1. La on Si's site near the interface of SiO2 on the polar faces of 4H-SiC, 3.0 Å into the amorphous SiO2 from interface 2, the C face, (000-1), of 4H-SiC against SiO2, at a site bonded to 1 C + 3 O: DFT (r2SCAN) (remark: one site in one model; includes a wider rearrangement of the stack; not converged with the cell's size; the same calculation in HSE06 missed its lab check) transition level above valence band of 4H-SiC (+1/-1) 1.51 eV